Q: What does HSE06 ΔSCF on r2SCAN+rVV10 geometries give for a surface Mg atom (bonded to 5 O, and to Al of the adsorbate; 0.1 Å below the adsorbate-free surface's top heavy atom; one of 2 alike) beside the adsorbed product of the step AlMe3 → AlMe2* + Me* on bare MgO(100) (coverage 0.71 per nm²) (remark: its lab check passed, but had no case like this; the product may have lower forms)?
A: The Mg 2p3/2 CLS relative to the substrate component is 0.47 eV.

Q: What does RPBE on r2SCAN geometries give for Mo migration by the vacancy mechanism in IrAl (Pm-3m) (on Al's site, paired with a vacancy of Al) (remark: not checked against measurements; activation energies built on it missed their lab check)?
A: The migration energy for three-dimensional diffusion is 3.12 eV and the maximum saddle-point energy of the dopant-moving jumps, with the lowest dopant–vacancy pair as zero is 3.12 eV.